Computed values

## Al3GaP4 (Cm)
PET-MAD-S 1.6 (machine-learned potential) results
mean atomic volume: 20.5 Å^3/atom

## α-Hf(11-20) surface, film thickness 9.6 Å
GGA-PBE results
specific surface energy: 1.84 J/m2